ZrSiC₂ (P6₃mc) by PBE -> electron effective mass 0.47 electron masses
ordered Al₀.₅Ga₀.₅Te₀.₅Se₀.₅ (P3m1) by LDA (remark: doubtful) -> electron effective mass 0.12 electron masses
Ti₂N₂O (Cmc2₁) by r2SCAN -> electron effective mass 0.93 electron masses
tetragonal hafnium dioxide by PBE (remark: doubtful: the result may have an error that comes from the set-up or the analysis) -> electron effective mass 0.87 electron masses
Sn₃ZnO₄ (Pmm2) by PBE+D3(BJ) -> electron effective mass 0.48 electron masses
ZnPS₃ (C2/m) by BLYP+D3 -> electron effective mass 0.30 electron masses
Al₂GaB₃P₆ (Cm) by LDA (remark: doubtful) -> electron effective mass 0.34 electron masses
ordered In₀.₅Ga₀.₅Se (P3̄m1) by PBEsol+D3(BJ) -> electron effective mass 0.07 electron masses